Relaxed structures from a DFT study of interstitial Ti at the 90° Shockley partial in Ge (Fd-3m)

They can include metastable forms and reference structures, such as a clean host or a free molecule. Learned potentials proposed many of the starting structures, and made any amorphous part.

The defect in the dipole's cell (Ge576Ti, charge +1, net moment 1 μB), relaxed in r2SCAN:
577
Lattice="19.6782 -19.7375 0.0104 21.9969 19.7375 -0.0297 0 0 16.0607" pbc="T T T"
Ge 20.515 -16.854 0.021
Ge 22.795 -16.021 0.017
Ge 22.698 -13.565 0.011
Ge 15.754 -13.547 0.013
Ge 18.071 -12.728 0.015
Ge 24.976 -12.705 0.007
Ge 11.014 -10.297 0.016
Ge 18.028 -10.262 0.01
Ge 24.938 -10.266 0.001
Ge 20.348 -9.448 0.007
Ge 20.368 -6.986 0.006
Ge 29.545 -6.274 0.019
Ge 15.732 -6.156 0.002
Ge 22.69 -6.166 -0.002
Ge 8.615 -6.149 0.011
Ge 29.569 -3.846 0.012
Ge 8.53 -3.672 0.001
Ge 15.83 -3.687 0.002
Ge 22.782 -3.705 -0.002
Ge 36.306 -3.745 0.025
Ge 31.888 -3.041 0.038
Ge 3.833 -2.881 0.025
Ge 18.201 -2.876 0
Ge 31.323 -0.543 0.022
Ge 18.511 -0.423 0.007
Ge 38.279 -0.419 0.014
Ge 1.144 0.418 0.041
Ge 35.946 0.425 -0.002
Ge 7.679 2.915 -0.002
Ge 21.152 2.874 -0.002
Ge 35.552 2.88 -0.003
Ge 14.36 3.02 0.016
Ge 30.68 3.5 0.041
Ge 23.501 3.702 -0.005
Ge 37.86 3.726 -0.008
Ge 16.662 3.767 0.002
Ge 30.682 6.031 0.019
Ge 16.725 6.204 0.003
Ge 23.615 6.164 -0.004
Ge 33.017 6.935 -0.006
Ge 19.029 7.012 -0.003
Ge 25.96 6.968 -0.002
Ge 25.989 9.438 -0.003
Ge 19.05 9.461 0
Ge 14.461 10.25 0.014
Ge 28.325 10.245 0.007
Ge 21.354 10.286 -0.006
Ge 14.439 12.684 0.033
Ge 21.318 12.743 -0.004
Ge 28.296 12.727 -0.003
Ge 16.71 13.544 0.008
Ge 23.624 13.564 -0.007
Ge 23.526 16.023 -0.005
Ge 18.889 16.856 0.007
Ge 3.506 -0.416 0.087
Ge 7.953 0.446 0.076
Ge 13.92 0.643 0.274
Ge 11.604 0.649 1.308
Ge 11.046 3.002 1.843
Ge 12.199 -6.084 1.945
Ge 12.232 -3.579 1.877
Ge 24.299 0.415 1.948
Ge 8.721 7.062 1.937
Ge 17.064 -16.838 2.031
Ge 19.357 -16.009 2.031
Ge 19.245 -13.553 2.023
Ge 26.129 -13.53 2
Ge 14.559 -12.745 2.025
Ge 21.545 -12.735 2.017
Ge 14.528 -10.264 2.013
Ge 21.498 -10.28 2.013
Ge 28.377 -10.254 1.98
Ge 23.799 -9.455 2.012
Ge 30.696 -9.516 2.002
Ge 9.845 -9.442 2.026
Ge 16.861 -9.441 2.022
Ge 30.681 -7.099 2.005
Ge 16.881 -6.968 2.023
Ge 23.804 -7.009 2.009
Ge 9.847 -6.931 2.014
Ge 19.223 -6.161 2.017
Ge 26.115 -6.219 1.999
Ge 26.115 -3.776 1.999
Ge 5.037 -3.694 2.038
Ge 19.321 -3.696 2.02
Ge 28.405 -2.962 1.997
Ge 21.667 -2.867 2.008
Ge 35.194 -2.889 2.044
Ge 7.358 -2.83 2.046
Ge 14.675 -2.816 1.988
Ge 21.937 -0.412 1.998
Ge 28.752 -0.449 1.977
Ge 34.847 -0.443 2.017
Ge 17.483 0.426 2.037
Ge 39.395 0.437 2.004
Ge 4.272 2.885 2.019
Ge 17.72 2.883 2.013
Ge 24.656 2.863 1.992
Ge 27.056 3.641 1.983
Ge 20.041 3.71 2.008
Ge 34.31 3.652 2.012
Ge 6.516 3.766 1.983
Ge 13.275 3.898 1.997
Ge 27.137 6.121 1.993
Ge 34.229 6.132 2.002
Ge 20.149 6.168 2.004
Ge 13.303 6.303 2.007
Ge 29.508 6.892 2.023
Ge 15.612 7.036 2.01
Ge 22.47 6.996 2.002
Ge 29.52 9.405 2.009
Ge 15.616 9.464 2.018
Ge 22.504 9.458 2.003
Ge 17.907 10.287 2.007
Ge 24.827 10.277 2.001
Ge 17.87 12.732 2.009
Ge 24.799 12.744 2.003
Ge 20.157 13.564 2.005
Ge 27.121 13.573 2.003
Ge 20.058 16.015 2.004
Ge 22.338 16.851 2
Ge 22.035 19.315 2.007
Ge 32.962 -6.284 2.063
Ge 32.983 -3.852 2.105
Ge 15.172 -0.384 2.084
Ge 4.676 0.433 2.096
Ge 31.989 2.716 2.054
Ti 30.851 -1.778 2.169
Ge 7.089 -0.358 2.201
Ge 32.468 0.272 2.205
Ge 11.74 -0.357 3.61
Ge 11.13 -2.766 3.912
Ge 9.892 3.852 3.864
Ge 9.878 6.275 3.922
Ge 20.526 -16.847 4.04
Ge 22.803 -16.01 4.037
Ge 15.762 -13.552 4.032
Ge 22.699 -13.559 4.027
Ge 18.077 -12.731 4.032
Ge 24.986 -12.73 4.019
Ge 11.012 -10.305 4.03
Ge 18.034 -10.268 4.025
Ge 24.94 -10.286 4.016
Ge 20.352 -9.453 4.023
Ge 27.235 -9.472 3.997
Ge 13.341 -9.427 4.012
Ge 20.373 -6.994 4.02
Ge 27.226 -7.044 4.01
Ge 13.351 -6.923 3.989
Ge 29.541 -6.316 3.998
Ge 22.69 -6.166 4.019
Ge 8.685 -6.06 4.032
Ge 15.713 -6.128 4.029
Ge 29.536 -3.902 4.004
Ge 22.781 -3.71 4.014
Ge 36.337 -3.746 4.035
Ge 15.783 -3.647 4.036
Ge 8.671 -3.538 4.027
Ge 3.805 -2.89 4.037
Ge 18.176 -2.861 4.03
Ge 25.099 -2.879 4.023
Ge 3.483 -0.425 4.044
Ge 25.318 -0.424 3.985
Ge 38.321 -0.415 4.014
Ge 1.157 0.426 4.027
Ge 20.846 0.423 4.037
Ge 27.63 0.371 3.963
Ge 35.993 0.43 3.973
Ge 28.184 2.788 4.007
Ge 14.296 2.909 3.981
Ge 21.162 2.876 4.013
Ge 35.563 2.877 4.016
Ge 7.627 3.014 4.018
Ge 16.608 3.713 4.016
Ge 23.513 3.703 3.999
Ge 37.869 3.725 4.013
Ge 30.679 6.001 4.032
Ge 16.703 6.167 4.015
Ge 23.625 6.169 4.003
Ge 33.014 6.923 4.011
Ge 19.012 6.989 4.011
Ge 25.973 6.976 3.996
Ge 12.166 7.066 4.014
Ge 19.04 9.441 4.01
Ge 12.16 9.483 4.021
Ge 26.007 9.455 4.002
Ge 14.468 10.254 4.027
Ge 21.344 10.273 4.011
Ge 28.349 10.28 4.005
Ge 14.454 12.682 4.049
Ge 21.31 12.73 4.012
Ge 28.343 12.781 4.004
Ge 16.724 13.545 4.018
Ge 23.613 13.553 4.009
Ge 23.508 16.011 4.008
Ge 18.917 16.857 4.016
Ge 18.482 -0.407 4.088
Ge 14.033 0.447 4.064
Ge 30.68 3.453 4.059
Ge 31.847 -3.099 4.22
Ge 8.053 0.626 4.305
Ge 31.188 -0.631 4.562
Ge 10.361 0.638 5.347
Ge 28.91 -0.593 5.788
Ge 10.927 2.98 5.872
Ge 19.243 -13.557 6.043
Ge 26.129 -13.513 6.041
Ge 14.563 -12.74 6.034
Ge 21.545 -12.736 6.038
Ge 14.53 -10.261 6.018
Ge 21.499 -10.28 6.033
Ge 28.387 -10.262 6
Ge 23.802 -9.456 6.023
Ge 30.686 -9.462 6.029
Ge 9.842 -9.447 6.036
Ge 16.864 -9.445 6.03
Ge 16.888 -6.976 6.025
Ge 23.813 -7.008 6.025
Ge 30.674 -7.037 6.039
Ge 9.844 -6.941 6.036
Ge 19.228 -6.166 6.027
Ge 26.119 -6.202 6.017
Ge 12.192 -6.091 6.012
Ge 26.186 -3.766 6.016
Ge 5.019 -3.717 6.033
Ge 19.331 -3.705 6.025
Ge 12.218 -3.588 5.988
Ge 28.487 -2.977 5.997
Ge 21.675 -2.871 6.025
Ge 35.21 -2.898 6.033
Ge 7.319 -2.826 6.024
Ge 21.958 -0.418 6.032
Ge 34.949 -0.433 5.974
Ge 24.286 0.426 6.012
Ge 39.433 0.432 6.017
Ge 4.278 2.898 6.035
Ge 17.705 2.876 6.027
Ge 24.644 2.875 6.009
Ge 13.237 3.741 5.998
Ge 20.036 3.703 6.018
Ge 27.029 3.676 6
Ge 34.325 3.661 6.034
Ge 6.528 3.79 6.046
Ge 27.123 6.145 6.008
Ge 34.238 6.139 6.019
Ge 13.273 6.186 6.005
Ge 20.146 6.165 6.018
Ge 29.491 6.917 6.012
Ge 8.738 7.043 5.956
Ge 15.578 6.993 6.021
Ge 22.472 6.986 6.013
Ge 15.599 9.435 6.032
Ge 22.503 9.448 6.016
Ge 29.512 9.419 6.009
Ge 17.898 10.259 6.016
Ge 24.826 10.262 6.013
Ge 17.872 12.704 6.016
Ge 24.793 12.73 6.013
Ge 20.156 13.557 6.02
Ge 27.112 13.553 6.011
Ge 20.067 16.012 6.023
Ge 22.349 16.852 6.022
Ge 22.092 19.323 6.026
Ge 17.057 -16.848 6.057
Ge 19.353 -16.016 6.052
Ge 32.983 -6.291 6.073
Ge 14.63 -2.813 6.07
Ge 6.807 -0.387 6.134
Ge 4.505 0.429 6.079
Ge 17.311 0.433 6.099
Ge 32.005 2.757 6.097
Ge 33.014 -3.873 6.19
Ge 14.888 -0.345 6.205
Ge 32.629 0.331 6.312
Ge 10.227 -0.392 7.625
Ge 10.85 -2.804 7.92
Ge 27.869 0.354 7.86
Ge 9.894 3.839 7.912
Ge 15.746 -13.559 8.048
Ge 22.706 -13.558 8.045
Ge 18.065 -12.732 8.049
Ge 24.983 -12.694 8.04
Ge 11.012 -10.298 8.046
Ge 18.026 -10.266 8.043
Ge 24.95 -10.252 8.034
Ge 13.348 -9.454 8.027
Ge 20.348 -9.448 8.039
Ge 27.25 -9.437 8.007
Ge 13.377 -6.965 8.003
Ge 20.372 -6.986 8.038
Ge 27.264 -6.998 8.022
Ge 15.73 -6.157 8.035
Ge 22.695 -6.162 8.033
Ge 29.568 -6.196 8.042
Ge 8.613 -6.148 8.04
Ge 29.597 -3.753 8.038
Ge 36.334 -3.791 8.027
Ge 8.528 -3.671 8.032
Ge 15.83 -3.688 8.035
Ge 22.799 -3.702 8.031
Ge 18.202 -2.876 8.034
Ge 25.13 -2.873 8.02
Ge 18.515 -0.423 8.041
Ge 25.468 -0.426 7.961
Ge 38.348 -0.428 8.016
Ge 20.848 0.423 8.025
Ge 36.037 0.384 7.981
Ge 28.202 2.81 7.982
Ge 35.541 2.825 8.044
Ge 7.679 2.915 8.029
Ge 21.156 2.875 8.028
Ge 14.361 3.019 8.046
Ge 30.625 3.567 8.026
Ge 23.507 3.702 8.022
Ge 37.843 3.714 8.037
Ge 16.662 3.77 8.031
Ge 30.66 6.071 8.02
Ge 16.725 6.207 8.031
Ge 23.617 6.164 8.024
Ge 9.87 6.261 7.965
Ge 33.004 6.933 8.018
Ge 12.167 7.037 8.004
Ge 19.029 7.014 8.027
Ge 25.962 6.966 8.022
Ge 25.989 9.436 8.024
Ge 12.16 9.458 8.01
Ge 19.05 9.463 8.03
Ge 14.463 10.244 8.043
Ge 28.326 10.239 8.024
Ge 21.356 10.282 8.026
Ge 21.319 12.738 8.029
Ge 28.296 12.723 8.021
Ge 16.724 13.512 8.019
Ge 23.625 13.561 8.026
Ge 23.528 16.02 8.029
Ge 18.906 16.842 8.027
Ge 20.526 -16.852 8.061
Ge 22.804 -16.015 8.054
Ge 3.835 -2.884 8.06
Ge 3.519 -0.418 8.134
Ge 1.165 0.42 8.099
Ge 7.95 0.446 8.109
Ge 14.444 12.673 8.076
Ge 31.902 -2.989 8.173
Ge 13.919 0.643 8.305
Ge 32.477 -0.647 8.622
Ge 11.603 0.649 9.337
Ge 34.759 -0.623 9.787
Ge 12.232 -3.578 9.907
Ge 11.046 3.002 9.873
Ge 26.131 -13.529 10.031
Ge 21.545 -12.731 10.049
Ge 14.506 -10.296 10.043
Ge 21.506 -10.274 10.043
Ge 28.378 -10.253 10.01
Ge 30.69 -9.499 10.027
Ge 23.808 -9.439 10.042
Ge 30.679 -7.082 10.03
Ge 23.83 -6.988 10.039
Ge 9.845 -6.929 10.043
Ge 19.218 -6.168 10.048
Ge 26.138 -6.168 10.028
Ge 12.198 -6.083 9.975
Ge 26.228 -3.715 10.029
Ge 35.213 -3.009 10.043
Ge 21.674 -2.872 10.039
Ge 14.674 -2.815 10.018
Ge 21.954 -0.416 10.029
Ge 28.754 -0.441 9.973
Ge 24.324 0.411 9.983
Ge 39.369 0.422 10.048
Ge 17.722 2.886 10.042
Ge 24.656 2.862 10.022
Ge 34.179 3.532 10.029
Ge 27.051 3.645 10.016
Ge 20.045 3.713 10.039
Ge 6.519 3.766 10.015
Ge 13.275 3.898 10.026
Ge 27.133 6.125 10.024
Ge 34.167 6.055 10.023
Ge 20.15 6.172 10.036
Ge 13.303 6.303 10.036
Ge 29.497 6.914 10.046
Ge 15.613 7.033 10.04
Ge 22.474 6.995 10.033
Ge 8.721 7.064 9.968
Ge 29.514 9.417 10.035
Ge 15.617 9.46 10.049
Ge 22.504 9.457 10.036
Ge 17.906 10.285 10.04
Ge 24.829 10.273 10.033
Ge 17.867 12.729 10.043
Ge 24.799 12.74 10.036
Ge 20.155 13.559 10.037
Ge 27.123 13.564 10.035
Ge 20.054 16.009 10.036
Ge 22.334 16.848 10.035
Ge 17.059 -16.851 10.063
Ge 19.353 -16.013 10.063
Ge 19.244 -13.556 10.053
Ge 14.512 -12.792 10.052
Ge 16.844 -9.461 10.052
Ge 9.842 -9.439 10.053
Ge 16.874 -6.982 10.053
Ge 32.969 -6.3 10.11
Ge 5.037 -3.701 10.072
Ge 19.325 -3.701 10.051
Ge 28.538 -2.906 10.057
Ge 7.357 -2.831 10.08
Ge 15.172 -0.384 10.114
Ge 4.68 0.432 10.139
Ge 17.482 0.429 10.067
Ge 31.712 2.766 10.101
Ge 4.277 2.884 10.053
Ge 22.02 19.31 10.052
Ge 32.962 -3.885 10.157
Ge 7.091 -0.36 10.239
Ge 31.058 0.365 10.298
Ge 11.74 -0.357 11.639
Ge 11.13 -2.766 11.942
Ge 35.743 0.355 11.908
Ge 9.893 3.85 11.894
Ge 24.983 -12.731 12.048
Ge 24.939 -10.288 12.044
Ge 20.346 -9.459 12.05
Ge 27.23 -9.47 12.024
Ge 13.338 -9.427 12.04
Ge 20.374 -6.997 12.048
Ge 27.227 -7.042 12.033
Ge 13.351 -6.923 12.017
Ge 29.534 -6.308 12.031
Ge 22.693 -6.165 12.044
Ge 29.557 -3.904 12.045
Ge 22.799 -3.708 12.042
Ge 25.121 -2.88 12.034
Ge 25.356 -0.424 12.023
Ge 38.167 -0.433 11.998
Ge 27.684 0.368 12.008
Ge 35.496 2.831 12.014
Ge 14.297 2.91 12.01
Ge 21.166 2.876 12.044
Ge 7.629 3.012 12.048
Ge 16.609 3.714 12.046
Ge 23.519 3.701 12.034
Ge 37.821 3.689 12.025
Ge 16.704 6.167 12.047
Ge 23.628 6.167 12.037
Ge 9.878 6.272 11.95
Ge 33.004 6.928 12.037
Ge 19.011 6.993 12.044
Ge 25.976 6.974 12.034
Ge 12.164 7.066 12.041
Ge 19.037 9.448 12.047
Ge 12.155 9.484 12.043
Ge 26.008 9.453 12.036
Ge 21.343 10.274 12.045
Ge 28.351 10.275 12.044
Ge 21.305 12.732 12.047
Ge 28.345 12.776 12.039
Ge 23.61 13.552 12.042
Ge 23.502 16.009 12.042
Ge 18.898 16.855 12.043
Ge 20.524 -16.852 12.069
Ge 22.802 -16.012 12.067
Ge 15.735 -13.58 12.054
Ge 22.697 -13.561 12.056
Ge 18.056 -12.749 12.057
Ge 11.011 -10.301 12.056
Ge 18.025 -10.282 12.053
Ge 8.685 -6.061 12.063
Ge 15.712 -6.129 12.057
Ge 36.328 -3.764 12.078
Ge 15.784 -3.647 12.064
Ge 8.672 -3.539 12.057
Ge 31.788 -3.004 12.142
Ge 3.802 -2.894 12.07
Ge 18.177 -2.86 12.057
Ge 3.472 -0.429 12.082
Ge 18.484 -0.406 12.115
Ge 1.139 0.42 12.068
Ge 14.033 0.448 12.093
Ge 20.849 0.423 12.061
Ge 28.164 2.806 12.058
Ge 30.601 3.584 12.13
Ge 30.651 6.082 12.088
Ge 14.468 10.236 12.064
Ge 14.451 12.657 12.085
Ge 16.715 13.531 12.06
Ge 8.059 0.625 12.337
Ge 31.237 -0.64 12.548
Ge 10.366 0.639 13.378
Ge 28.982 -0.63 13.835
Ge 10.929 2.981 13.903
Ge 14.532 -10.258 14.045
Ge 28.383 -10.268 14.025
Ge 26.116 -6.2 14.039
Ge 12.193 -6.091 14.041
Ge 26.185 -3.761 14.046
Ge 12.22 -3.588 14.017
Ge 28.493 -3.008 14.035
Ge 21.676 -2.871 14.045
Ge 24.286 0.423 14.032
Ge 39.314 0.414 14.022
Ge 13.238 3.743 14.028
Ge 20.037 3.703 14.048
Ge 34.323 3.684 14.045
Ge 13.273 6.188 14.033
Ge 20.146 6.165 14.049
Ge 34.239 6.155 14.041
Ge 8.736 7.039 13.984
Ge 22.472 6.986 14.045
Ge 22.503 9.448 14.048
Ge 24.827 10.262 14.045
Ge 24.793 12.729 14.044
Ge 27.113 13.552 14.043
Ge 22.018 19.318 14.043
Ge 17.034 -16.855 14.066
Ge 19.337 -16.026 14.071
Ge 19.233 -13.565 14.067
Ge 26.127 -13.516 14.069
Ge 14.564 -12.735 14.059
Ge 21.537 -12.742 14.064
Ge 21.495 -10.285 14.06
Ge 23.798 -9.459 14.05
Ge 30.683 -9.474 14.058
Ge 9.843 -9.448 14.068
Ge 16.864 -9.444 14.057
Ge 30.666 -7.054 14.059
Ge 16.889 -6.975 14.053
Ge 23.811 -7.009 14.051
Ge 9.846 -6.942 14.066
Ge 32.969 -6.291 14.097
Ge 19.229 -6.166 14.053
Ge 32.967 -3.869 14.081
Ge 5.02 -3.718 14.064
Ge 19.332 -3.705 14.051
Ge 35.174 -2.913 14.079
Ge 7.32 -2.827 14.054
Ge 14.63 -2.812 14.098
Ge 34.88 -0.457 14.056
Ge 21.959 -0.418 14.056
Ge 4.508 0.429 14.105
Ge 17.31 0.433 14.126
Ge 31.993 2.824 14.096
Ge 4.278 2.896 14.063
Ge 17.705 2.876 14.057
Ge 24.642 2.872 14.052
Ge 27.027 3.674 14.055
Ge 6.527 3.788 14.075
Ge 27.123 6.144 14.053
Ge 29.487 6.929 14.086
Ge 15.579 6.989 14.055
Ge 15.6 9.429 14.068
Ge 29.511 9.427 14.063
Ge 17.893 10.266 14.057
Ge 17.861 12.716 14.063
Ge 20.146 13.565 14.054
Ge 20.049 16.023 14.057
Ge 22.335 16.854 14.053
Ge 6.809 -0.389 14.162
Ge 14.887 -0.344 14.233
Ge 32.591 0.409 14.235
Ge 10.231 -0.392 15.655
Ge 10.852 -2.805 15.949
Ge 27.854 0.326 15.908
Ge 9.894 3.839 15.943
Ge 27.238 -9.461 16.034
Ge 13.378 -6.963 16.032
Ge 27.235 -7.029 16.045
Ge 25.105 -2.867 16.034
Ge 25.448 -0.419 15.995
Ge 20.842 0.423 16.048
Ge 28.218 2.785 16.029
Ge 9.869 6.261 15.994
Ge 12.168 7.033 16.036
Ge 12.162 9.454 16.039
Ge 13.352 -9.451 16.056
